{"compound": "SSeZn2", "space_group": "P3m1", "method": "r²SCAN", "cell parameter a [angstrom]": 3.906, "lattice parameter c [angstrom]": 25.57, "crystal density [g/cm³]": 4.755, "mean NN distance [angstrom]": 2.371, "minimum Zn–neighbor distance d_min [angstrom]": 2.329}
{"compound": "Ga3SSe2", "system": "2D slab, biaxial strain ε_∥ = +3%", "method": "AM05", "electron affinity [eV]": 4.36}